compound & symmetry & case & method & bulk modulus [GPa] & expt. \\
\hline
Mg2PCl & P-6m2 & - & DFT-PBEsol & 51 & - \\
Ni (nickel) & Fm-3m & - & DFT-PBE & 197 & bulk modulus = 186 GPa (300 K) \\
Sn2WCrS8 & Pmm2 & - & PET-OMat-S (machine-learned potential) & 29 & - \\
cubic SrTiO3 & Pm-3m & - & PET-OMat-S (machine-learned potential) & 169 & bulk modulus = 176 GPa (tausonite, powder, isothermal, static compression) \\
RuRh2Ni & P3m1 & - & MACE-MPA-0 (machine-learned potential) & 260 & - \\
HgBe2SeTe2 & Imm2 & - & PET-MAD-S 1.6+D3(BJ) (machine-learned potential) & 56 & - \\
Li2CdGeSe4 & I-42m & - & SevenNet-l3i5+D3(BJ) (machine-learned potential) & 39 & - \\
ZrN (zirconium nitride) & Fm-3m & in the TiN lattice & DFT-PBEsol & 673 & unstrained ZrN (cubic rocksalt, Fm-3m): bulk modulus = 249 GPa \\